{"compound": "GeSe2 (germanium diselenide)", "space_group": "I-42d", "method": "PBEsol", "formation energy [eV per atom]": -0.22, "experimental value": "GeSe2 (phase not stated): formation enthalpy = -93.2 kJ/mol (single crystal, 298.15 K, mean of two discrepant calorimetric methods, uncertainty 12 kJ/mol, fluorine combustion)"}
{"compound": "BaPtGaSnGe", "space_group": "Amm2", "system": "superlattice, 2/2 stacking", "method": "HSE06", "volume [Å³ per atom]": 23.4}
{"compound": "LaPdGa2", "space_group": "Cmcm", "method": "PBEsol+DMFT", "largest lasting moment of a d shell in the paramagnet [μB]": 0.006, "largest instantaneous moment of a d shell [μB]": 0.761, "mass enhancement of the quasiparticles": 1.004}
{"compound": "Ti4Fe3Ir", "space_group": "P4/mmm", "method": "PBEsol", "formation energy [eV per atom]": -0.57}
{"compound": "Hf2Zr2MnFe3", "space_group": "P4/mmm", "system": "superlattice, 4/4 stacking", "method": "BEEF-vdW", "remark": "doubtful: the average over energy may be far from the value at the Fermi level itself, and can even change the other way", "density of states within about 0.4 eV of the Fermi level [states/eV per atom]": 0.689}
{"compound": "NiPtO4", "space_group": "P-3m1", "system": "superlattice, 3/3 stacking", "method": "HSE06", "calculated band gap [eV]": 1.25}
{"compound": "HfTiC", "space_group": "R-3m", "system": "superlattice, 2/2 stacking", "method": "PET-OMAD-S (machine-learned potential)", "bulk modulus [GPa]": 127}
{"compound": "Mn2VSi", "space_group": "F-43m", "method": "HSE06", "remark": "doubtful", "net magnetic moment [μB per atom]": 0.25}
{"compound": "CrB-type nickel monoboride", "method": "r2SCAN", "bulk modulus [GPa]": 277}
{"compound": "TiCu5", "space_group": "Cmmm", "method": "r2SCAN", "density of states within about 0.4 eV of the Fermi level [states/eV per atom]": 0.685}
{"compound": "Rb2Pt3Se4", "space_group": "Fmmm", "method": "optB88-vdW", "volume [Å³ per atom]": 27.0}
{"compound": "CsPbAs", "space_group": "R3m", "method": "PET-OMAD-S (machine-learned potential)", "shear modulus (Hill average) [GPa]": 12.15, "Young's modulus (Hill average) [GPa]": 31.01, "elastic constant C11 [GPa]": 41.10, "elastic constant C12 [GPa]": 20.32, "elastic constant C13 [GPa]": 13.14, "elastic constant C33 [GPa]": 34.49}
{"compound": "Sn2Ge2SSe3", "space_group": "Pm", "system": "4 + 4 superlattice", "method": "LDA", "mean electron effective mass [electron masses]": 0.26}
{"compound": "ScCoC2", "space_group": "Amm2", "method": "PBEsol", "bulk modulus [GPa]": 197}
{"compound": "Zn4Ga2MgAl", "space_group": "C2/m", "system": "superlattice, 1/1 stacking", "method": "r2SCAN", "volume [Å³ per atom]": 16.0}
{"compound": "ScCu2Ag2Sn", "space_group": "Imm2", "system": "superlattice, 1/1 stacking", "method": "PBEsol", "formation energy [eV per atom]": -0.15}